Computed values

YScCu2O4 [P-3m1] was studied in r2SCAN, where its a equals 3.381 Å and its unit-cell parameter c equals 11.35 Å. Within HSE06, a (100) slab of MgZn2Al2 [I4/mmm] (film thickness 9.7 Å) (remark: doubtful) is found to have a DOS within ~0.2 eV of E_F of 0.315 states/eV per atom. Within PBEsol, the Ga_i[0] defect in Ni6ZnGa8 [R-3] (relative to the pure elements, supercell of 30 atoms) is found to have a ΔE_f of 0.45 eV. Ag substituting for Pd (site 1 of 2) in TiAl3-type Pd3In [I4/mmm] (1 in 24) was studied in HSE06, where its substitution energy E_sub equals 0.32 eV. The Tl_In defect in Mn2InTaO6 [R3] (substitution level 1/4) was studied in vdW-DF-C09, where its total spin moment per cell equals 0.000 Bohr magnetons and its max. atomic spin moment m_s equals 4.448 Bohr magnetons. A (10-11) slab of hexagonal zirconium monoxide (film thickness 7.8 Å) was studied in LDA (remark: doubtful: it includes the strain energy of another functional's geometry), where its surface energy σ equals 1.95 J/m^2. Within r2SCAN, the (110) surface of Y2PtAl [P4/mmm] (7.5 Å film) is found to have a workfunction of 3.61 eV. CaLa2ZrO6 [R3] was studied in r²SCAN+SOC, where its computed max. energy gap near E_F equals 4.979 eV and its computed E_gap (HOMO-LUMO) equals 4.979 eV. A neutral Rh vacancy in Ru4Rh3 [P63/m] (28-atom cell) was studied in r²SCAN+SOC, where its DOS within ~0.4 eV of E_F equals 1.009 states/eV per atom. Al3GaP3Sb [Amm2] was studied in r²SCAN+rVV10+SOC, where its m_h* (harmonic average over directions) equals 0.210 m₀. The Zr_V defect in tetragonal spinel ZnV2O4 (substitution level 1/8) was studied in PBEsol, where its a equals 5.905 Å, its unit-cell parameter c equals 8.430 Å, its average nearest-neighbor distance at the 6-coordinate dopant site equals 2.096 Å and its volume change per atom equals 2.851 %. K2CuNbS4 [Fddd] was studied in PBEsol, where its computed minimum direct energy gap equals 2.199 eV. A (001) slab of YNi4As2 [P42/mnm] (film thickness 3.7 Å) was studied in HSE06, where its computed band-gap energy equals 0.00 eV. Within GW (G0W0@r²SCAN), CsBiO2 [C2/c] is found to have a computed max. energy gap near E_F of 3.793 eV and a computed E_gap (HOMO-LUMO) of 3.793 eV. Within vdW-DF-cx, Sc4SbS2 [P21/m] is found to have a DOS within ~0.4 eV of E_F of 0.603 states/eV per atom. NpRh3 [R-3m] was studied in PBEsol, where its elastic constant C13 equals 173.2 GPa, its elastic constant C33 equals 341.9 GPa, its elastic constant C44 equals 77.25 GPa, its max. atomic spin moment m_s equals 2.140 Bohr magnetons, its VRH Poisson's ratio equals 0.344 and its polycrystalline P-wave velocity equals 4.790 km/s.